crystal, system, theory, remark, result
Mn at the fcc Cu Σ7 (321)[-111] symmetric tilt GB, solute coverage of one atom per 0.96 nm², RPBE, only its sign in r2SCAN was checked against measurements, "Rice-Wang change in cleavage work per impurity atom (negative when embrittling), impurity at its minimum-energy site on either cleaved surface 0.39 eV"
Ni solute at the CSL-matched Cu(111)‖Ru(0001) interface, "area per solute 0.72 nm², surface cell ratio 13:12, relative rotation 16.1°, residual Ru strain -2.7% / -2.7%", RPBE, "the same calculation in r2SCAN missed its lab check; an idealized interface, with no sites tried inside the Ru; the conductor would break within itself first", "Rice-Wang change in work of separation per solute atom, solute on the Ru fracture surface (negative if embrittling) 0.61 eV"